(-111)-oriented monoclinic ZrO2 after surface hydroxylation (4.5 × 10¹⁴ OH/cm² in bridging sites), O atom (bonded to S, and to Zr of the surface) of intact adsorbed MeSO3H, adsorption density 0.75 nm⁻² / HSE06 ΔSCF on r²SCAN+rVV10 geometries (remark: its lab check passed, but had no case like this; at best metastable, as a reacted form is lower; a bond of the surface opens) / binding energy Eb of the oxygen 1s level with respect to the vacuum level of the surface without adsorbates (calibrated to one measured line): 537.16 eV / O 1s binding energy shift relative to the substrate peak: 2.52 eV
bare, unpassivated (001) surface of the monoclinic polymorph of HfO2, surface O atom (bonded to 2 Hf, and to Ta of the adsorbate; 0.3 Å below the adsorbate-free surface's top heavy atom) beside intact adsorbed TaCl5, adsorption density 0.95 nm⁻² / r²SCAN ΔSCF on r²SCAN+rVV10 geometries (remark: its lab check passed, but had no case like this; the surface is metastable, as it has a lower form; at best metastable, as a reacted form is lower) / binding energy Eb of the oxygen 1s level with respect to the vacuum level of the surface without adsorbates (calibrated to one measured line): 536.55 eV / O 1s binding energy shift relative to the substrate peak: 0.51 eV / O 1s core-level shift excluding final-state screening, relative to the same line of the substrate: 0.75 eV / final-state term of ΔEB(O 1s) relative to the substrate peak: -0.24 eV
beta-Ga2O3 (010) (clean surface), surface O atom (bonded to Ga, and to Cl of the adsorbate; 0.3 Å above the adsorbate-free surface's top heavy atom) beside reacted Cl2 (split into Cl (on O) and Cl (on Ga)), adsorption density 0.73 nm⁻² / HSE06 ΔSCF on r²SCAN+rVV10 geometries (remark: its lab check passed, but had no case like this; the surface is metastable, as it has a lower form; other products may be lower; less sure, as electrons probably drifted into a level that the hole pulls down) / binding energy Eb of the oxygen 1s level with respect to the vacuum level of the surface without adsorbates (calibrated to one measured line): 538.93 eV / O 1s binding energy shift relative to the substrate peak: 2.64 eV
amorphous Si2N2O with 1.7 NH2, 3.4 OH and 3.4 NH per nm², O atom (in CH3O3S, which has no bond to the surface; bonded to S; accepting an H bond from N, accepting an H bond from O; one of 3 alike) of reacted MeSO3H (split into CH3O3S (with no bond to the surface) and H (on N)), coverage 0.85 per nm² / PBEsol ΔSCF on r²SCAN+rVV10 geometries (remark: its lab check passed, but had no case like this; one small patch, and a learned potential made the glass; the surface is metastable, as it has a lower form; other products may be lower) / binding energy Eb of the oxygen 1s level with respect to the vacuum level of the surface without adsorbates (calibrated to one measured line): 536.25 eV / O 1s binding energy shift relative to the substrate peak: -0.10 eV
a-HfO2 between platinum (111) contacts, O atom (bonded to 3 Hf at 2.00 to 2.15 Å; 2.8 Å from the defect's centre; 3.1 Å into the amorphous HfO2 from the electrode's outer plane) at interstitial N (0.9 Å outside the electrode's outer plane) in a stack / r²SCAN ΔSCF (remark: atoms' shifts narrowly missed their lab check; one small model of the interface; the stack has a lower, rebuilt form; the oxide's binding energies are probably too high) / O 1s XPS peak position in binding energy (EF = 0, calibrated to one measured peak): 529.30 eV
hydroxylated wurtzite ZnO(0001), with 5.6 bridging OH per nm², surface O atom (bonded to 2 H and Zn; donating an H bond to F, donating an H bond to O; 0.5 Å above the adsorbate-free surface's top heavy atom) beside intact adsorbed MoF6, coverage 0.92 per nm² / PBEsol ΔSCF on r²SCAN+rVV10 geometries (remark: its lab check passed, but had no case like this; the slab has an unscreened polarization field; partly dissociated, with a bond stretched by over 18%; the slab's own field lowers the top's lines by roughly 0.2 eV against the substrate's; a bond of the surface opens) / binding energy Eb of the oxygen 1s level with respect to the vacuum level of the surface without adsorbates (calibrated to one measured line): 535.97 eV / O 1s binding energy shift relative to the substrate peak: 2.45 eV
Ti3AlC(001)/a-HfO2/Ti3AlC(001) stack, O atom (bonded to 4 Hf at 2.03 to 2.46 Å; 3.2 Å from the defect's centre; 4.5 Å into the amorphous HfO2 from the electrode's outer plane) at Cl on O's site (1.9 Å into the amorphous HfO2 from the electrode's outer plane) in a stack / LAK ΔSCF on r²SCAN geometries (remark: atoms' shifts narrowly missed their lab check; one small model of the interface; the stack's own moments are left out; the oxide's binding energies are probably too high) / O 1s XPS peak position in binding energy (EF = 0, calibrated to one measured peak): 531.20 eV
bare α-Al2O3(0001), surface O atom (bonded to 3 Al, and to S of the adsorbate; 0.1 Å below the adsorbate-free surface's top heavy atom) beside reacted SF4 (split into F3S (on O) and F (on Al)), coverage 0.73 per nm² / HSE06 ΔSCF on r²SCAN+rVV10 geometries (remark: its lab check passed, but had no case like this; other products may be lower) / binding energy Eb of the oxygen 1s level with respect to the vacuum level of the surface without adsorbates (calibrated to one measured line): 535.76 eV / O 1s binding energy shift relative to the substrate peak: 0.52 eV